Computed values

At the RPBE//rev-vdW-DF2 level, adsorbed SiCl₂SiCl₃ on the Si-terminated (111) surface of C54-phase TiSi₂ at a preadsorbed Si coverage of 8.8 atoms nm⁻² (1.36 nm² surface supercell) (remark: the same calculation in rev-vdW-DF2 missed its lab check on clean surfaces) shows an E_f [HCl(g)/SiH₄(g)/H₂(g) reference] of -3.34 eV and a ΔΔE_ads vs. clean surface (positive = weaker binding) of -0.06 eV.
According to r2SCAN+rVV10//rev-vdW-DF2, Ru(CH3C(O)CHC(CH2)O)(acac) adsorbed on Ru(10-15) (acac: acetylacetonate) (remark: the same calculation in rev-vdW-DF2 missed its lab check) has an energy of formation from Ru(s), CH₄(g), H₂O(g) and H₂(g) of 7.49 eV.
According to r2SCAN+rVV10//rev-vdW-DF2, NH₂ bound to the Si-terminated (210) face of TiSi (unit cell with b < c < a) (remark: the same calculation in rev-vdW-DF2 missed its lab check) has a formation energy relative to NH₃(g) and H₂(g) of -0.74 eV.
At the optB88-vdW//rev-vdW-DF2 level, Ni(111) with adsorbed CH₃CCHC (remark: the same calculation in rev-vdW-DF2 missed its lab check) shows a formation energy relative to CH₄(g) and H₂(g) of 4.19 eV.